Simulation summary

Crystal	System	Functional	Remark	log10 of the net rate per site in s⁻¹ at 150 °C, ignoring competing reactions	log10 of the net rate per site in s⁻¹ at 250 °C, ignoring competing reactions	log10 of the net rate per site in s⁻¹ at 350 °C, ignoring competing reactions
amorphous SiO2 with 4.1 OH per nm²	reaction O-H* + Ru(PhEt)(Et-chd) → O-Ru(PhEt)(Et-chd·H)* (Ru(PhEt)(Et-chd) = (1-ethyl-1,4-cyclohexadiene)(ethylbenzene)ruthenium) at a full inhibitor layer of (dimethylamino)trimethylsilane (bound by SiMe3(NMe2) + H* → SiC3H9* + C2H7N; 2.8 per nm²), less one molecule per cell,, 1.45 nm² cell, gas at 10 Pa	transition-state theory on HSE06-D3(BJ)//r2SCAN+rVV10	not checked against measurements; an unconfirmed saddle; one patch of a glass that a learned potential made; the product can fall back, so it assumes a further step that takes 1 s; the slab has a lower form; with estimated vibrations	-17.7	-17.4	-17.3